r2SCAN meta-GGA run on Li₃₁CmPO₈Cl₁₅ [#99] finished: energy of formation = -2.0 eV/atom
r2SCAN meta-GGA run on MoPt2-type VNi₂ finished: energy of formation = -0.2 eV/atom
the study of a defect (r2SCAN, against HSE06's band edges) run on Cu₂InAlTe₄ [#82], Hᵢ defect finished: defect's formation energy in mid-gap, under the growth that favours it = 1.78 eV
r2SCAN+rVV10 run on La₃NBr₃ [#214] finished: bulk modulus = 55 GPa